## rhombohedral ZnGa2TiO6 (R-3m)
r²SCAN results
calculated bandgap energy: 0.17 eV